First-principles data

crystal	space group	functional	average volume per atom [Å³ per atom]
Nb10CuRh	C2/m	r²SCAN	17.1
WC-type hafnium monosulfide	P6̄m2, No. 187	r²SCAN	17.1